Computed values

Q: What does rev-vdW-DF2 give for the band of the Si-O stretch of OH bonded to Hf and Si (one mode per cell) at the reacting site after the step Hf-O-H* + Hf(NMe2)4 → Hf-O-Hf(NMe2)3* + HNMe2 (earlier: HfCl4 binds at O-H and loses Cl as HCl, then H2O replaces the grafted group's Cl with OH, releasing HCl (three times)) on alpha-cristobalite SiO$_2$ (101) surface carrying 4.9 × 10¹⁴ single silanols/cm² (simulation cell of 1.6 nm²) (remark: not checked against measurements; the product may have lower forms)?
A: The IR intensity per cell from the dynamic dipole normal to the surface is 17 km/mol.